Simulation summary

cubic NbMo in Pm-3m | PW91 | density of states within about 0.2 eV of the Fermi level 0.587 states/eV per atom | mean Fermi velocity 8.386 10⁵ m/s | energy relative to the R-3m structure -373.1 meV/atom
HfZr3N4 in P4/mmm, -1.2% biaxial strain in the (001) plane | GGA-PBE | volume 11.8 Å³ per atom